Calculated properties

formula & space group & case & method & remark & result \\
\hline
Na3Sr3AsPSb & P-6 & - & HSE06 & - & orientationally averaged effective hole mass (harmonic average) 0.366 mₑ; mixing energy relative to Na$_3$Sr$_3$P$_2$Sb and Na$_3$Sr$_3$As$_2$Sb in the P-62m structure 0.776 meV atom⁻¹ \\
Mg4VO5 & I4/m & - & optB88-vdW & not the ground state; doubtful & orientationally averaged effective hole mass (harmonic average) 2.663 mₑ \\
Cd5HgS3TeSe2 & Cm & - & r2SCAN & - & orientationally averaged effective hole mass (harmonic average) 0.260 mₑ; mixing energy relative to Cd$_5$HgS$_3$Te$_3$ and Cd$_5$HgS$_3$Se$_3$ in the Cm structure 9.821 meV atom⁻¹ \\
La$_2$VAsO$_8$ & #119 & - & r2SCAN & doubtful & orientationally averaged effective hole mass (harmonic average) 1.707 mₑ \\
SrCaMgP$_2$ & #36 & - & PBEsol & - & orientationally averaged effective hole mass (harmonic average) 0.433 mₑ; isotropic shear modulus μ (Hill approximation) 32.00 GPa; Young's modulus E in the Hill approximation 78.57 GPa; Poisson's ratio (Voigt–Reuss–Hill average) 0.228; polycrystalline longitudinal sound velocity 5.557 km/s \\
platinum(IV) sulfide (PtS$_2$) & #166 & two-dimensional crystal, 2-layer slab & TASK & - & orientationally averaged effective hole mass (harmonic average) 0.947 mₑ \\
Ga$_5$P$_3$As$_2$ & #8 & - & r2SCAN & - & orientationally averaged effective hole mass (harmonic average) 0.216 mₑ \\
MgAsP & #33 & - & HSE06 & doubtful & orientationally averaged effective hole mass (harmonic average) 0.861 mₑ \\
Ba$_5$Se$_4$Te & #71 & - & PBEsol & - & orientationally averaged effective hole mass (harmonic average) 0.477 mₑ \\
Ge$_3$C$_5$ & #8 & - & r2SCAN & - & orientationally averaged effective hole mass (harmonic average) 0.427 mₑ \\
Sr$_{12}$Si$_3$GeO$_4$ & #6 & - & r2SCAN & - & orientationally averaged effective hole mass (harmonic average) 0.205 mₑ; mixing energy relative to Sr$_3$SiO and Sr$_3$GeO in the Pnma structure 0.016 meV atom⁻¹ \\
TiMnPtAl & #216 & - & r2SCAN+rVV10 & - & orientationally averaged effective hole mass (harmonic average) 0.468 mₑ \\